DFT results

formula  space group  case  functional  computed minimum direct band gap [eV]  expt.
tetragonal sodium vanadium nitride Na3V6N11  #100  -  HSE06  2.066  -
BaMg2P2  P-3m1  -  HSE06@PBE  2.528  -
BaSr2Sn3O9  P4/mmm  on the lattice of BaSr2Ti3O9  r2SCAN+rVV10  4.517  -
rock-salt LiCl  #225  (110)-plane biaxial strain: +3%  GW (G0W0@PBEsol)  8.602  unstrained LiCl (NaCl structure, Fm-3m): band gap 9.4 eV